Task: estimate the DFT-r2SCAN result for trigonal GaMgCaSiAs [No. 156].
Answer: net magnetic moment 0.00 μB per atom

Q: What does r2SCAN+rVV10 give for tetragonal GaCsGe₄Se₁₀ [No. 82]?
A: The volume is 36.5 Å³ per atom.

Task: estimate the r2SCAN+rVV10 result for orthorhombic Sn₃Zn₂CdN₆ [No. 21].
Answer: formation energy -0.05 eV per atom

Q: What does r2SCAN+rVV10 give for SiSe2 [I-42d]?
A: The density is 4.03 g/cm³, the energy above competing phases is -500 meV/atom and the cohesive energy is 3.91 eV/atom.
As measured, SiSe2 (phase not stated) has a density of 3.665 g/cm³ and a cohesive energy of 3.61 eV per atom (heats of formation).

Task: estimate the DFT-r2SCAN result for trigonal Lu₉Li₃Cs₂O₁₆ [No. 164].
Answer: density 7.52 g/cm³ and cohesive energy 6.29 eV/atom

Task: estimate the DFT-r2SCAN result for K7LiPb8O12 [P1].
Answer: net magnetic moment 0.00 μB per atom

Task: estimate the DFT-r2SCAN result for a neutral vacant N site (VN) in trigonal HfLi₂N₂ [No. 164].
Answer: change of the net moment by a vacancy 0.00 μB

Task: estimate the r2SCAN+U+rVV10 result for monoclinic Co₃Ge₂O₅Cl₄ [No. 8].
Answer: theoretical band gap 2.73 eV

Q: What does r2SCAN+rVV10 give for GdCuMg7Hg23Te32 [Cm] (remark: the magnetic order is undecided)?
A: The largest atomic moment is 7.06 μB, the magnetisation is 0.04 T and the lead of parallel spins over the best other order is 0.0 meV per magnetic atom.

Q: What does LAK give for triclinic Al₂Be₁₁Si₁₁P₂₄ [No. 1] (NSP calculation)?
A: The formation energy is -0.45 eV per atom.

Task: estimate the RPBE result for NiThN2 [I4/mcm] (compare: mixture).
Answer: volume in RPBE 13.22 Å³ per atom and formation energy in RPBE -0.719 eV per atom

Q: What does r2SCAN+rVV10 give for tetragonal AlLiGeSe₄ [No. 82]?
A: The volume is 24.9 Å³ per atom.